| Formula | System | Functional | Remark | BE(I 3d5/2) + Φ(adsorbate-free surface) − BE(I 3d5/2, I bonded to H in HI gas) [eV] |
|---|---|---|---|---|
| Cu(111) (clean surface) | I atom (bonded to H, and to Cu of the surface) of intact adsorbed HI, 1.14 nm⁻² coverage | PBEsol ΔSCF on r2SCAN+rVV10 geometries | not checked against measurements; at best metastable, as a reacted form is lower | -1.92 |